1. monoclinic Al3InS6 (aluminum indium sulfide) (space group Cm): r2SCAN+D4 average volume per atom 25.1 Å3/atom
2. orthorhombic intermetallic TaNb2V2 (space group Cmcm): PET-MAD-S 1.6 (machine-learned potential) average volume per atom 16.4 Å3/atom
3. trigonal TeAsF (space group P3m1): LDA average volume per atom 19.7 Å3/atom
4. cubic intermetallic CrMn2Ga (space group Fm-3m), ε_biax = -1.2% in the (001) plane: r2SCAN (remark: doubtful: the run may have ended in a false, metastable or unconverged electronic or spin state) average volume per atom 15.5 Å3/atom
5. tetragonal SrCu2SiAs (space group I4mm): HSE12s average volume per atom 18.2 Å3/atom
6. tetragonal intermetallic Mg4LaAg (space group P4/mmm): HISS average volume per atom 24.2 Å3/atom
7. trigonal Ge2SSeTe2 (space group P3m1): rVV10 average volume per atom 25.7 Å3/atom
8. ScNi4Al (space group Cmmm): optB86b-vdW average volume per atom 13.1 Å3/atom
9. orthorhombic intermetallic TiRh5 (space group Cmmm): r2SCAN+SOC average volume per atom 13.9 Å3/atom
10. triclinic Ga2SeS3 (space group P1): HSE06 average volume per atom 23.9 Å3/atom
11. rhombohedral MgLa2HfO6 (magnesium lanthanum hafnium oxide) (space group R3): MACE-MPA-0 (machine-learned potential) average volume per atom 13.4 Å3/atom
12. orthorhombic Hg3ZnSeTe3 (space group Pmm2): HSE06 average volume per atom 32.1 Å3/atom
13. rhombohedral CaAu4Sb2 (calcium gold antimonide) (space group R-3m): PET-OMAD-S (machine-learned potential) average volume per atom 21.3 Å3/atom
14. PtAl7 (space group P2/m): EAM (force field) average volume per atom 15.9 Å3/atom
15. orthorhombic intermetallic La2Ir (space group Pnnm): BLYP average volume per atom 35.1 Å3/atom
16. RbScTe2 (space group P63/mmc): PET-OMAD-S (machine-learned potential) average volume per atom 32.8 Å3/atom
17. rhombohedral intermetallic Ca2Rh3Mg (space group R-3m): PBEsol average volume per atom 18.2 Å3/atom
18. SrBe2P2 (space group I4/mmm): PBEsol average volume per atom 16.3 Å3/atom
19. tetragonal intermetallic Nb4WCr (space group P4/mmm): r2SCAN average volume per atom 16.6 Å3/atom
20. BaRu2AsP (space group I4mm): PET-OMAD-S (machine-learned potential) average volume per atom 20.0 Å3/atom
21. GaAl5P5As (space group Cm): GFN1-xTB (tight binding) average volume per atom 21.6 Å3/atom
22. tetragonal LaCoSi (lanthanum cobalt silicide) (space group P4/nmm): r2SCAN average volume per atom 20.2 Å3/atom
23. tetragonal intermetallic Ti4MoCu3 (space group P4/mmm): SevenNet-l3i5 (machine-learned potential) average volume per atom 15.0 Å3/atom
24. Tl6WO12 (space group R-3): r2SCAN average volume per atom 13.6 Å3/atom